First-principles data

rev-vdW-DF2 gives dissociation of adsorbed C2H2 into 2 adsorbed CH on Ru(10-15) a carbon–carbon distance in the transition structure (bond being broken) of 2.09 Å, an abs(ν_imag) at the TS, rigid slab of 457 1/cm, a q_ads(TS), net Bader charge of -0.84 e and a zero-point energy contribution to the forward activation barrier of -0.04 eV.